{"formula": "Cu3Au-type MnNi3", "case": "biaxially strained by -1.6% in the (001) plane", "xc": "optB88-vdW", "magnetic moment per atom [μB/atom]": 1.16, "experiment": "unstrained Ni0.75Mn0.25 (Pm-3m): saturation moment per atom = 1.02 μB (atomically ordered)"}
{"formula": "Cl6 Fr2 Mn1", "sg": "Fm-3m", "xc": "PBEsol+U", "magnetic moment per atom [μB/atom]": 0.33}